Simulation summary

Crystal  Space group  Method  Remark  Enthalpy of formation [eV atom⁻¹]
Zr6AuGa  Pm-3  rSCAN  -  -0.4
LaCu4In  F-43m  SevenNet-0 (machine-learned potential)  -  -0.2
tetragonal NbO6SnSr2  I4/m  r2SCAN+rVV10  -  -2.8
orthorhombic Se4TaTe4W3  Pmm2  LDA  doubtful: it includes the strain energy of another functional's geometry  -0.4
monoclinic SSe2TeZn4  Pm  r2SCAN  -  -0.8
tetragonal Br2Cs2ORb2  I4/mmm  MACE-MPA-0 (machine-learned potential)  -  -1.5
trigonal AlBaSiSrZn2  P3m1  r2SCAN  -  -0.3
monoclinic Ge2LuO7Y  C2  mBEEF  -  -2.9